Simulation summary

With PBEsol, we obtain for the Cu4TlS3 (001) surface (space group P4/mmm, #123) (another cut) a surface energy of 0.37 J/m².
With r2SCAN+rVV10, we obtain for the SnTl2Se5 (111) surface (space group I4/mcm, #140) a surface energy of 0.41 J/m².